Computed values

Compound & Space group & Method & Shear modulus μ [GPa] & Young's modulus (Y) [GPa] & observed \\
\hline
Sc2Pt2SnTe & P-4m2 & r2SCAN+rVV10 & 55 & 143 & - \\
TcP & Pnma & r2SCAN meta-GGA & 117 & 301 & - \\
SrY2Ga2O5S2 & I4/mmm & r2SCAN+rVV10 & 85 & 213 & - \\
Y₅O₄ & P6₃/mmc & r2SCAN meta-GGA & 37 & 95 & - \\
Sc₃Ni₇B₂ & P6₃/mmc & r2SCAN meta-GGA & 87 & 223 & - \\
Mo13C10 & Imm2 & DFT (PBEsol) & 213 & 530 & - \\
ZrTaIr2SnSb & P-4m2 & r2SCAN meta-GGA & 79 & 206 & - \\
arsenopyrite-type FeSbS & - & r2SCAN+rVV10 & 108 & 255 & - \\
Cd₅OS₄ & I4̄m2 & r2SCAN meta-GGA & 16 & 45 & - \\
CuTcO₄ & I4₁/a & r2SCAN meta-GGA & 19 & 48 & - \\
ordered Ga₀.₇₅Al₀.₂₅N & Cmc2₁ & r2SCAN+rVV10 & 118 & 296 & - \\
NaTcO3 & Pn-3 & r2SCAN meta-GGA & 36 & 95 & - \\
calcia & P6₃/mmc & r2SCAN meta-GGA & 36 & 96 & CaO (Fm-3m): Young's modulus 181 GPa (polycrystal, 273 K); CaO (rock salt, Fm-3m): shear modulus 81.4 GPa (298 K, Hill average of single-crystal constants, ultrasonic pulse) \\
V2Mo2O11 & P21/m & r2SCAN+rVV10 & 46 & 111 & - \\
CaAg2GeS4 & I-42m & r2SCAN meta-GGA & 10 & 29 & - \\
Lu₂SeS₂ & Pbcn & r2SCAN+rVV10 & 32 & 85 & - \\